## Cu2MgGeSe4 (I-42m)
PET-MAD-S 1.6 (machine-learned potential) results
formation enthalpy: -0.6 eV atom⁻¹

## Au1 Ba4 C2 Li1 O10 (I-42m)
MACE-MPA-0 (machine-learned potential) results
formation enthalpy: -2.2 eV atom⁻¹

## ordered Ga0.75Al0.25As0.75Sb0.25 (R3m)
PBEsol results
formation enthalpy: -0.3 eV atom⁻¹

## ZrTiMo (P3m1)
PET-OMAD-S (machine-learned potential) results
formation enthalpy: 0.0 eV atom⁻¹

## Cu1 Mg1 Ni1 (Imma)
PBEsol results
formation enthalpy: -0.2 eV atom⁻¹

## B7 N6 Sb1 (R3m)
rSCAN results
remark: doubtful: it includes the strain energy of another functional's geometry
formation enthalpy: -0.7 eV atom⁻¹

## Sn2Ge3 (Imm2)
r2SCAN results
formation enthalpy: 0.1 eV atom⁻¹

## Hg3 S1 Se1 Te1 (Imm2)
r2SCAN results
formation enthalpy: -0.2 eV atom⁻¹

## Au1 Ga1 Ni2 (P4/mmm)
SevenNet-0 (machine-learned potential) results
formation enthalpy: -0.2 eV atom⁻¹

## Al1 La1 Ni1 (P4/nmm)
PBEsol results
formation enthalpy: -0.5 eV atom⁻¹

## TiRuRhIn (F-43m)
HSE06 results
remark: doubtful: it includes the strain energy of another functional's geometry
formation enthalpy: -0.8 eV atom⁻¹

## Fe2Pd3Au (P4/mmm)
LDA results
formation enthalpy: 0.0 eV atom⁻¹